First-principles data

At the HSE06 level, CuAu3Hf2 (110) (P4mm, no. 99) (t_film = 7.4 Å) shows a computed energy gap of 0.00 eV. According to HSE06, CaH2 (Fm-3m) has a computed energy gap of 1.11 eV. According to HSE06, Rh5RuY6 (010) (Cmmm, no. 65) (t_film = 14.3 Å) has a computed energy gap of 0.00 eV. According to r²SCAN+rVV10, KGeNO (100) (Pca21, no. 29) (t_film = 11.5 Å) has a computed energy gap of 2.77 eV. According to optB88-vdW, Sc2BaS3 (P-3m1, no. 164) has a computed energy gap of 0.00 eV. According to HSE03, the (100) surface of Sr2CuFeO3S (P4/nmm) (7.7 Å film) (remark: doubtful: a reported test of magnetic order or of stability may not show what is said of it) has a computed energy gap of 1.17 eV. According to LDA, a sheet of HfPtSe2Te2 (Cm) (3 layers) has a computed energy gap of 0.00 eV. At the r2SCAN level, Fe3Ta2La (110) (P4/mmm, no. 123) (t_film = 8.6 Å) shows a computed energy gap of 0.00 eV.